Simulation summary

Q: What does optB88-vdW//rev-vdW-DF2 give for the reaction CoCp2(g) + Si2H6(g) → CoSi2(s) + 5 C2H2(g) + 3 H2(g) (remark: this method missed its lab check, putting depositions too far uphill)?
A: The electronic reaction energy is 8.20 eV, the reaction free energy with each gas at 1 bar (200 °C) is 3.61 eV, the reaction free energy with each gas at 1 bar (300 °C) is 2.76 eV and the reaction free energy with each gas at 1 bar (400 °C) is 1.90 eV.

Task: estimate the rev-vdW-DF2//r2SCAN+rVV10 result for the etch step (*Ge)GeH2F → *GeF + GeH2(g) (GeH2 leaving) on hydrogen-terminated germanium (111) with one Ge-H bond per top-layer atom (1.25 nm² cell) (remark: r2SCAN+rVV10 missed its lab check on desorption).
Answer: reaction energy (to the separated products) 2.17 eV

Q: What does binary-encounter-Bethe (BEB) theory on Hartree-Fock orbitals with an ωB97M-V threshold give for gaseous As(iPr)3 (name: triisopropylarsine) (remark: not checked against measurements)?
A: The electron-impact ionization rate coefficient (Maxwellian electrons, kT = 2 eV) is 9.2e-16 m³/s, the electron-impact ionization rate coefficient (Maxwellian electrons, kT = 3 eV) is 6.3e-15 m³/s, the electron-impact ionization rate coefficient (Maxwellian electrons, kT = 5 eV) is 3.8e-14 m³/s and the electron-impact ionization rate coefficient (Maxwellian electrons, kT = 10 eV) is 2e-13 m³/s.

Q: What does r2SCAN with semicore states give for an In atom (bonded to 6 O at 2.12 to 2.26 Å) in amorphous In2O3 (a-In2O3) (defect-free, quenched sample 6) (remark: such values missed their lab check, which had only other elements; a learned potential made the glass)?
A: The quadrupole coupling C_Q of ¹¹⁵In is 185 MHz.

Task: estimate the r2SCAN on r2SCAN+rVV10 geometries result for a Si atom (in C3H9Si; bonded to 3 C, and to O of the surface) of the adsorbed product of the step O-H* + SiMe3(NMe2) → O-SiMe3* + HNMe2 on hydroxylated monoclinic ZrO2(001), with 7.5 bridging OH per nm² (coverage 0.93 per nm²) (remark: the product may have lower forms).
Answer: Bader charge of Si (ground state) 2.91 e, Bader charge of Si (with the core hole, counting its charge) 2.27 e and adsorbate's gain of Bader electrons with the core hole (which overstates the charge transfer) 0.24

Task: estimate the PBEsol on HSE06 geometries result for Sn on As's site in zinc-blende GaAs in F-43m (charge 0, spin 1/2, about C1 symmetry, nucleus: Sn with 4 Ga at 2.54 to 2.65 Å, part of the defect and with the most spin) (remark: probably depends on the cell's size; sensitive to the k-mesh; rough, as it's sensitive to the k-mesh; the isotropic part lacks core polarization).
Answer: isotropic ¹¹⁹Sn hyperfine coupling a 31.8 MHz and axial ¹¹⁹Sn hyperfine coupling b (A∥ = a + 2b) -153 MHz

Task: estimate the ωB97M-V/C-PCM//B3LYP-D4 with no outer waters result for the reaction of [Cu(C6H5N3)(H2O)2]⁺ with C6H5N3 in water to give [Cu(C6H5N3)2(H2O)]⁺ and H2O (ligand, in any protonation state: benzotriazole) (remark: the same calculation in ωB97M-V/SMD missed its lab check).
Answer: log10 of the binding constant at 25 °C 2.2

Task: estimate the r2SCAN+rVV10 result for the band of the Si-O stretch of OH bonded to Si (mixed with the motion of the slab's own bonds; bend of OH bonded to Si; 5 modes per cell) at the reacting site before the step Ta-O-H* + HfCl4 → Ta-O-HfCl3* + HCl (earlier: TaCl5 binds at O-H and loses Cl as HCl, then H2O replaces the grafted group's Cl with OH, releasing HCl (four times)) on α-cristobalite SiO2(101) surface with 4.9 single silanol groups per nm² (1.6 nm² cell) (remark: such values missed their lab check in r2SCAN+rVV10).
Answer: harmonic wavenumber (intensity-weighted mean) 945 cm-1 and harmonic wavenumber with D in place of H 936 cm-1

Task: estimate the PBEsol on r2SCAN geometries result for the recoil ejection of ZnF from the surface of OH-bearing amorphous InGaZnO4 in reconstructed form, with HF added at 3.4 per nm² (kick along the outward normal to the group ZnF as a whole with ligands that it shared with its neighbours, which has 3 Zn-O and 1 F-Zn bonds to the surface and whose Zn lies 1.29 Å below the highest atom, 1.16 nm² cell at 0 K) (remark: not checked against measurements; a learned potential made the glass).
Answer: frozen-atom removal energy (to take neutral ZnF far away with every atom frozen) 7.52 eV

Task: estimate the r2SCAN with semicore states result for a Ga atom (bonded to 4 O at 1.82 to 1.88 Å) (the 2nd highest in coupling of 3 such) in amorphous gallium zinc oxide with an atomic Ga:Zn ratio of 1:1 (defect-free, quenched sample 4) (remark: such values missed their lab check; a learned potential made the glass).
Answer: quadrupole coupling C_Q of ⁷¹Ga 11.6 MHz

Task: estimate the RPBE//rev-vdW-DF2 result for the reaction Ni(CH2CHCH2)2* → Ni(CH2CHCH2)* + CH2CHCH2* on the Ni/Si termination of NiSi(111) precovered by N(CH3)2 at 2.6 per nm² (1.16 nm² cell) (remark: the layer rearranges into a higher form than its reference, and a lower one may exist; any barrier to entering the layer is left out; no saddle was found on the path).
Answer: energy of the proposed path's top relative to the gas-phase reactant 1.16 eV

Q: What does r²SCAN give for an O atom (bonded to 2 In and 1 Ga; 3.23 Å from the defect) at an O vacancy holding one H (charge -1; as H on metal; the missing O was bonded to 3 In and 1 Zn; nearest metals In at 2.0 Å, In at 2.0 Å, Zn at 2.3 Å, In at 2.7 Å and Zn at 3.2 Å) in a-InGaZnO (In:Ga:Zn = 4:2:3) (remark: not checked against measurements; a learned potential made the glass; it may ionize in a larger cell; metals trap two of the electrons, and in HSE06 such forms are almost never as stable as charge +1; without the cell's charged background, about 0.2 eV higher per unit of positive charge; with the core hole its sign may differ)?
A: The initial-state O 1s binding-energy shift (relative to its element's mean in the defect-free film) is -0.47 eV and the initial-state O 1s binding-energy shift (relative to the same atom without the defect) is -0.18 eV.

Q: What does LAK on r2SCAN geometries give for an O atom (neighbours Ga at 1.86 Å (which has 4 O), In at 2.20 Å (6 O), In at 2.30 Å (3 O), In at 2.56 Å (6 O); 5.27 Å from the defect) at an O vacancy holding one H (charge 0; as H on metal; the missing O was bonded to 3 In and 1 Ga; nearest metals Ga at 2.1 Å, In at 2.5 Å, In at 2.7 Å, In at 3.2 Å and In at 3.2 Å) in amorphous indium gallium oxide with an atomic In:Ga ratio of 1:1 (remark: not checked against measurements; a learned potential made the glass; this form is never the stable one in HSE06)?
A: The isotropic ¹⁷O hyperfine coupling is -43.7 MHz, the principal ¹⁷O hyperfine value (smallest in size) is -34.5 MHz, the principal ¹⁷O hyperfine value (middle in size) is -34.7 MHz and the principal ¹⁷O hyperfine value (largest in size) is -61.9 MHz.

Task: estimate the PBEsol result for an isolated tantalum adatom on the (110) surface of tungsten subjected to 3% tensile biaxial strain (remark: not checked against measurements).
Answer: hopping diffusion barrier in the easiest direction 0.815 eV

Q: What does HISS give for interstitial H in amorphous Sn-Zn oxide (Sn:Zn = 1:2) (Fermi level at the conduction band minimum, against ½H2) (remark: a learned potential made the glass; the activation energy is too high, to judge by measurements on In-Ga-Zn oxides)?
A: The standard deviation over samples of the lowest formation energy plus long-range migration barrier (charge +1) is 0.17 eV.

Q: What does r²SCAN give for Mn migration by the vacancy mechanism in IrSi in Pnma (on Ir's site, paired with a vacancy of Ir, axes b < a < c, rich limits set by the pure elements or spontaneous vacancies, ignoring other compounds) (remark: this method missed its lab check; diffusion in real samples may be far faster)?
A: The activation energy of diffusion with equilibrium vacancies (Ir-rich) is 4.33 eV and the activation energy of diffusion with equilibrium vacancies (Si-rich) is 2.86 eV.

Task: estimate the r²SCAN result for Nb on Si's site at the C core of the Lomer edge dislocation in SiC in F-43m (Burgers vector 1/2⟨110⟩, line along ⟨110⟩, glide plane (001), core structure: 5/7 ring, one defect per 12.3 Å of line) (remark: the crystal between the cell's cores is strongly sheared).
Answer: distance from Nb to its nearest atom (at the core, charge +1) 2.05 Å, Löwdin charge of Nb (at the core, charge +1) 1.28 e, distance of its best site from the core's centre (charge +1) 3.0 Å and excess Voronoi volume of its best site in the clean core (charge +1) 19.8 %

Q: What does RPBE give for the fcc Al(111)/N-terminated rocksalt TaN(111)/fcc Al(111) heterostructure with a TaN thickness of 7 atomic planes (listed from the bottom up, matched at 16:13:16 surface cells, strained by up to 0.5%, each crystal's close-packed rows turned from the last one's by 14° then 14°, the two leads aligned) (remark: the same calculation in r2SCAN missed its lab check; an idealized interface; a layer is distorted or partly rebuilt; this functional has a lower form; counted to the lower form of the bare face)?
A: The work of adhesion (between the lower Al and the TaN) is 0.98 J/m².

Task: estimate the r2SCAN+rVV10 result for non-polar orthorhombic (Pbcn) HfO2 with Y on 6.25% of the cation sites and Ta on 6.25% of the cation sites (clamped to the polar phase's (001) plane at 0% biaxial strain, in its own lowest orientation, one quasi-random Hf28Y2Ta2O64 cell) (remark: not checked against measurements).
Answer: energy relative to the polar Pca21 film 77.1 meV per formula unit

Q: What does ωB97M(2) with measured sublimation enthalpies and rev-vdW-DF2's formation energy of the solid give for the reaction Sc(acac)3(g) + 1/2 Si2H6(g) → ScSi(s) + 9/4 CH3C(O)CHCCH2(g) + 15/4 CO(g) + 21/4 H2(g) (acac: acetylacetonate) (remark: the same calculation in ωB97M-V missed its lab check)?
A: The reaction enthalpy at 298 K is 12.74 eV.

Q: What does HISS give for a N3≡Ga• dangling bond near the SiO2/GaN(1-100) interface (0.7 Å into the GaN from interface 2, total charge 0, reaction: Ga• + HF → Ga-F + H) (remark: one path at one site in one model; an end point may not be fully relaxed; more than one step, with one saddle converged; not checked against measurements)?
A: The forward barrier is 1.74 eV and the reverse barrier is 1.01 eV.

Q: What does HSE06 give for Mn on Y's site in cubic Y2O3 in Ia-3 (on the Y site with 6 O neighbours at a mean 2.28 Å, net spin 4 μB at charge +2 and 3 μB at charge +1) (remark: the same atoms are lower as another defect; such energies were too low in their lab check)?
A: The vertical emission energy if radiative (electron capture at charge +2) is 3.96 eV.

Task: estimate the r2SCAN+rVV10 result for the band of the Ge-Cl stretch of Cl bonded to Ge (one mode per cell) at the reacting site before the step Cl* + H* → HCl(g) (at two neighbouring top atoms (Ge-Cl and Ge-H)) on (111)-oriented silicon with hydrogen surface termination outside the reaction site (1.2 nm² cell).
Answer: harmonic wavenumber 373 cm-1 and harmonic wavenumber with D in place of H 373 cm-1

Q: What does DLPNO-CCSD(T)/CBS//B3LYP-D4 plus ωB97M-V/SMD solvation give for HF-induced splitting of Si(OH)2F-OSi(OH)3 (SiO2 model cluster) at its Si–O bond under aqueous conditions (2 further explicit waters, etchant at 1 mol/L, associative path) (remark: this method missed its lab check)?
A: The Gibbs energy of the reactant complex relative to the separated reactants (25 °C) is 25.1 kJ/mol, the Gibbs energy of the first transition state relative to the separated reactants (Si-F forms and H transfer, 25 °C) is 53.3 kJ/mol, the Gibbs energy of the first intermediate relative to the separated reactants (adduct, 25 °C) is 38.3 kJ/mol, the Gibbs energy of the second transition state relative to the separated reactants (H transfer, 25 °C) is 47.4 kJ/mol, the Gibbs energy of the second intermediate relative to the separated reactants (adduct, 25 °C) is 37.5 kJ/mol and the Gibbs energy of the third transition state relative to the separated reactants (Si-O breaks, 25 °C) is 42.1 kJ/mol.

Q: What does rev-vdW-DF2 give for the band of the symmetric Ga-C stretch of CH3 bonded to Ga (one mode per cell) at the reacting site after the step GaMe3 → GaMe2* + Me* on pristine Ru(0001) (1.0 nm² cell) (remark: such values missed their lab check in r2SCAN+rVV10; the product may have lower forms)?
A: The harmonic wavenumber is 487 cm-1.

Task: estimate the r2SCAN molecular dynamics result for a recoiling W atom in WS2 (2H polytype, bonded to 6 S, 150-atom cell at 0 K, at r2SCAN+rVV10's lattice, kicked about 3° off the line of one of its bonds, towards that neighbour, 3° from pointing at a bonded neighbour, 130° from the c axis, on a line that passes 0.1 Å from the S atom 2.4 Å ahead).
Answer: farthest excursion of the struck atom (after a recoil of 6.91 eV) 0.83 Å, farthest excursion of the struck atom (after a recoil of 11.9 eV) 1.41 Å, farthest excursion of the struck atom (after a recoil of 17.2 eV) 2.53 Å, farthest excursion of the struck atom (after a recoil of 20.6 eV) 3.14 Å, farthest excursion of the struck atom (after a recoil of 24.8 eV) 4.22 Å and farthest excursion of the struck atom (after a recoil of 27.1 eV) 4.46 Å

Task: estimate the PBEsol on rescaled r2SCAN geometries result for one additional B atom incorporated in an amorphous Ta36Si14N50 matrix (in one cell, at the highest saddle of the easiest endless path, with nearby atoms N 1.42, Si 1.94, Si 2.14, Ta 2.51, Ta 2.96 Å away, without zero-point energy) (remark: not checked against measurements; for H in metallic glasses such barriers are mostly above the measured ones; a learned potential made the glass).
Answer: activation energy of permeation (per atom, from α-rhombohedral B) 1.73 eV and activation energy of diffusion 2.63 eV

Task: estimate the r2SCAN+rVV10 result for a free-standing (100) film of 8 cation layers cut from anatase (I41/amd) TiO2 (2×1 cell, with 3 × (O added as a peroxide) on each face per 72 Å² cell) (remark: not checked against measurements).
Answer: mean bond length in cation layer 1 (counted from the surface, mean of both faces) 1.929 Å, mean bond length in cation layer 2 (counted from the surface, mean of both faces) 1.961 Å, mean bond length in cation layer 3 (counted from the surface, mean of both faces) 1.941 Å and mean bond length in cation layer 4 (counted from the surface, mean of both faces) 1.946 Å

Q: What does rev-vdW-DF2//r2SCAN+rVV10 give for acetylacetone (enol) adsorbed on fluorinated wurtzite ZnO(0001), with 5.6 bridging F per nm² (coverage 0.92 per nm², intact) (remark: not checked against measurements; the slab has an unscreened polarization field; a bond of the surface opens)?
A: The adsorption energy (negative if bound) is -1.49 eV.

Task: estimate the harmonic transition-state theory on optB88-vdW//rev-vdW-DF2 result for the reaction Hf(CH3)2Cp2* + H* → Hf(CH3)Cp2* + CH4* on Si-terminated HfSi(210) (axes b < c < a) (remark: the same calculation in rev-vdW-DF2 missed its lab check on barriers; the saddle is only one stage's, and another may be higher; DFT didn't follow the whole path).
Answer: log10 of the forward rate constant in s⁻¹ (200 °C, per site at unit coverages) -3.4, log10 of the forward rate constant in s⁻¹ (300 °C, per site at unit coverages) -0.5, log10 of the forward rate constant in s⁻¹ (400 °C, per site at unit coverages) 1.6 and log10 of the backward rate constant in s⁻¹ (300 °C, per site at unit coverages) -7.3

Task: estimate the HSE06 on r2SCAN+rVV10 geometries result for tetragonal (P42/nmc) HfO2 with Sn on 6.25% of the cation sites (clamped to the polar phase's (111) plane at +2% biaxial strain, in its own lowest orientation, one quasi-random Hf30Sn2O64 cell) (remark: not checked against measurements; the tetragonal cell is distorted, and is tetragonal only on average).
Answer: highest filled level relative to the polar Pca21 film's (aligned at the anions) -0.05 eV and lowest empty level relative to the polar Pca21 film's (aligned at the anions) 0.35 eV

Q: What does r2SCAN+rVV10 give for the reaction PH3(g) + CH3* → PH2* + CH4(g) (exchange with a surface group; the molecule's H atom bonds to the surface group's C atom, and the rest of the molecule stays on the surface) at a surface In atom at the trench's edge on β2(2×4) InAs (001) slab with an otherwise bare surface (a neighbouring As bears H, 2.96 nm² cell) (remark: not checked against measurements)?
A: The activation barrier (from the adsorbed state) is 1.16 eV, the transition-state energy (relative to the separated reactants) is 0.44 eV and the reverse barrier (from the adsorbed products) is 1.21 eV.